Formula; Case; Functional; Remark; E_bind(F) referenced to F interstitial 4.7 Å deep in a-Si3N4, E_F = E_V of GaN, positive for binding [eV]; E_B for F relative to F_i 4.7 Å into a-Si3N4 (E_F at GaN midgap, E_B > 0 bound) [eV]; Binding energy of F referenced to interstitial F (4.7 Å into the amorphous Si3N4), Fermi energy at the CBM of GaN, positive = bound [eV]
Si dangling bond with three N back-bonds plus an added F atom near the interface between Si3N4 and GaN(1-100); at a depth of 5.0 Å in amorphous Si3N4 from interface 2; r²SCAN; "one site in one model; the site was built around H, so may be tight; a lower structure may be missing; not checked against measurements"; 2.08; 2.08; 2.08